[DFT-r2SCAN] MgCu2-type SrPt₂: energy of formation = -0.95 eV per atom
[r²SCAN+U] CdCoO3 (P-1): energy of formation = -1.06 eV per atom
[DFT-r2SCAN] CsAg₂F₇ (Pbcn, No. 60): computed band gap = 1.70 eV
[r²SCAN+U] Cs₂CrMoCl₆ (P1̄, No. 2): volume = 30.4 Å³ per atom
[DFT-HSE06] Sc₂CS (P6₃/mmc, No. 194): computed least direct gap = 1.30 eV
[DFT-r2SCAN] RbMnSb2 (P4/nmm): density = 4.82 g/cm³, cohesive energy = 2.63 eV/atom, states at Fermi level = 0.358 per eV per atom
[r²SCAN+rVV10] Be₂SbO₂ (P2₁/c, No. 14): volume = 15.1 Å³ per atom
[r²SCAN+U] Sr3LaCo3O9 (P-6m2): volume = 13.3 Å³ per atom
[DFT-r2SCAN] Lu₃O₄Cl (Cmcm, No. 63): energy of formation = -3.63 eV per atom
[DFT-r2SCAN] KLi₂As (Pmmn, No. 59): density = 2.28 g/cm³, energy above competing phases = -15 meV/atom, cohesive energy = 2.44 eV/atom
[DFT-r2SCAN] NiPtO₂(OH)₂ (Fdd2, No. 43): energy of formation = -0.98 eV per atom
[r²SCAN+rVV10] RbAuI2 (I-42m): energy of formation = -0.86 eV per atom
[r²SCAN+rVV10] MoReO₄Cl₂ (P2₁/m, No. 11): density = 4.13 g/cm³, energy above competing phases = 65 meV/atom, cohesive energy = 5.11 eV/atom
[r²SCAN+U] La2FeAlO6 (P21/c): largest atomic moment = 3.92 μB, magnetisation = 0.00 T, lead of parallel spins over the best other order = -177 meV per magnetic atom
[DFT-r2SCAN] BaCu₂GeS₄ (I4̄2m, No. 121): energy of formation = -0.91 eV per atom
[r²SCAN+U] NiAlCrO₄ (P2₁, No. 4): bulk modulus = 196 GPa